DFT results

PBEsol predicts that interstitial F at the coincidence interface of Si-terminated NiSi2(111) with Ti-terminated TiN(111) (one impurity atom per 0.88 nm², near-coincidence match of 7:12 surface cells, in-plane rotation 10.9°, misfit accommodated by straining TiN -2.8% and -2.8%) (remark: not checked against measurements; an idealized interface, with no sites tried inside the TiN) has an interstitial segregation energy from bulk NiSi₂ at the lowest-energy segregation site (negative if exothermic) of -2.08 eV.
PBEsol gives interstitial O at the Σ5 (210)[001] symmetric tilt grain boundary in fluorite NiSi₂ (1 solute atom per 1.30 nm²) (remark: not checked against measurements) an interstitial segregation energy from bulk NiSi₂ at the lowest-energy segregation site (negative if exothermic) of -1.73 eV.
PBEsol predicts that O (interstitial) at the NiSi₂/3C-SiC coincidence interface ((111)∥(111), both Si-terminated) (one impurity atom per 1.13 nm², near-coincidence match of 9:13 surface cells, in-plane rotation 13.9°, misfit accommodated by straining SiC 2.9% and 2.9%) (remark: not checked against measurements; an idealized interface, with no sites tried inside the SiC) has an interstitial segregation energy from bulk NiSi₂ at the lowest-energy segregation site (negative if exothermic) of -2.02 eV.